Computed values

## RbKGa2H8 (space group R-3)
r2SCAN results
electron density of states mass: 2.4 m_e
effective density of conduction states at 300 K: 9.2e+19 per cm³
distance to the next conduction band: 0.70 eV
hole mass: 4.0 m_e
hole density of states mass: 9.7 m_e
effective density of valence states at 300 K: 7.5e+20 per cm³

## cubic cesium thallium aluminum fluoride (Cs2TlAlF6) (space group #225)
r2SCAN results
electron density of states mass: 6.1 m_e
effective density of conduction states at 300 K: 3.8e+20 per cm³
distance to the next conduction band: 0.03 eV
hole mass: 4.7 m_e
hole density of states mass: 15 m_e
effective density of valence states at 300 K: 1.5e+21 per cm³

## Li3Cu3Ta2S8 (space group I222)
r2SCAN results
electron density of states mass: 4.1 m_e
effective density of conduction states at 300 K: 2.1e+20 per cm³
distance to the next conduction band: 0.03 eV
hole mass: 2.6 m_e
hole density of states mass: 5.4 m_e
effective density of valence states at 300 K: 3.1e+20 per cm³

## monoclinic potassium lead indium oxide (K2PbIn2O6) (space group #12)
r2SCAN results
electron density of states mass: 0.41 m_e
effective density of conduction states at 300 K: 6.5e+18 per cm³
distance to the next conduction band: 3.37 eV
hole mass: 4.1 m_e
hole density of states mass: 9.8 m_e
effective density of valence states at 300 K: 7.7e+20 per cm³